DFT results

r²SCAN+rVV10 gives a (01-12)-oriented CsHf2PTe2 surface (P-3m1) a surface formation energy of 0.47 J m-2.
r²SCAN+rVV10 predicts that the (22-1) surface of La3AgSb2Te2 (Cc) (remark: may be polar) has a surface formation energy of 0.91 J m-2.
r2SCAN meta-GGA gives a (001)-oriented KMg3AlGe3O10(OH)F surface (P1) a surface formation energy of 0.26 J m-2.
r2SCAN meta-GGA predicts that a (113)-oriented ordered Hf0.5Zr0.5IrSb surface (P-4m2) has a surface formation energy of 1.92 J m-2.
r²SCAN+rVV10 gives a (110)-oriented antiperovskite La3AlC surface a surface formation energy of 0.92 J m-2.
r2SCAN meta-GGA gives the (11-22) surface of Mn4FeGe3 (P-31m) a surface formation energy of 1.31 J m-2.
r2SCAN meta-GGA gives a (100)-oriented CsNbBAsO6 surface (Pna21) a surface formation energy of 0.28 J m-2.
r²SCAN+rVV10 predicts that a (11-1)-oriented SnTe5 surface (P2/m) has a surface formation energy of 0.31 J m-2.
r²SCAN+rVV10 gives the (103) surface of AcBiO2Te (I4mm) a surface formation energy of 0.75 J m-2.
r2SCAN meta-GGA gives the (100) surface of Ba32Ti7SiN32 (P1) (remark: may be polar) a surface formation energy of 0.61 J m-2.
r2SCAN meta-GGA predicts that the (102) surface of Rh2TiGe (I4/mmm) has a surface formation energy of 1.90 J m-2.
r²SCAN+rVV10 gives a (010)-oriented Rb2Cu2ZrTe4 surface (C222) a surface formation energy of 0.37 J m-2.
r2SCAN meta-GGA predicts that a (01-13)-oriented Pt2Zr5N4 surface (P-3m1) has a surface formation energy of 1.47 J m-2.
r2SCAN meta-GGA gives the (211) surface of OsBe4Ge (F-43m) a surface formation energy of 1.93 J m-2.
r2SCAN meta-GGA gives the (01-15) surface of LiTaWO6 (R3) a surface formation energy of 0.99 J m-2.
r2SCAN meta-GGA predicts that a (21-37)-oriented Fe6Ga surface (R-3m) has a surface formation energy of 2.40 J m-2.
r2SCAN meta-GGA predicts that a (10-1)-oriented Al2ZrSn4O13 surface (P2/m) has a surface formation energy of 1.31 J m-2.
r2SCAN meta-GGA gives the (001) surface of MgBePtO4 (Pnma) a surface formation energy of 1.62 J m-2.
r2SCAN meta-GGA predicts that a (321)-oriented bcc gold surface has a surface formation energy of 0.88 J m-2. In experiments on Au (fcc, Fm-3m), the mean surface energy is 1.4 J/m² (solid surface tension).
r2SCAN meta-GGA gives a (14-50)-oriented Y3Pt4 surface (R-3) a surface formation energy of 1.23 J m-2.
r2SCAN meta-GGA predicts that the (112) surface of Pd2Cu8AgAu13 (Cmm2) has a surface formation energy of 1.13 J m-2.
r2SCAN meta-GGA predicts that the (20-1) surface of Dy12Ti2Si10O41 (C2/m) has a surface formation energy of 1.49 J m-2.
r2SCAN meta-GGA predicts that a (1-10)-oriented Ti15Sn4WO40 surface (P1) has a surface formation energy of 1.17 J m-2.
r2SCAN meta-GGA predicts that a (101)-oriented NaHg2GaSe4 surface (I-4) (remark: perhaps lowered by a distortion) has a surface formation energy of 0.41 J m-2.
r2SCAN meta-GGA gives a (011)-oriented Mo2N3 surface (Cm) a surface formation energy of 2.03 J m-2.
r2SCAN meta-GGA predicts that a (0001)-oriented B6O3N4 surface (P63/m) has a surface formation energy of 0.06 J m-2.
r²SCAN+U+rVV10 gives a (111)-oriented CuPd(HCO3)(NO3)3 surface (P21) (another cut) (remark: perhaps lowered by a distortion) a surface formation energy of 0.39 J m-2.
r²SCAN+U gives the (11-20) face of MoO3 (molybdic anhydride) (P31c) a surface formation energy of 0.36 J m-2.
r²SCAN+rVV10 predicts that the (110) surface of NiRhAs (P4/nmm) (no spin) has a surface formation energy of 1.80 J m-2.
r²SCAN+rVV10 predicts that the (001) surface of Ta2S (P4/nmm) has a surface formation energy of 0.36 J m-2.
r2SCAN meta-GGA gives a (023)-oriented Fe3Al2Si4 surface (Cmcm) (no spin) a surface formation energy of 2.10 J m-2.
r2SCAN meta-GGA gives the (110) face of SrLu2O4 (strontium lutetium oxide) (Cmcm) a surface formation energy of 1.27 J m-2.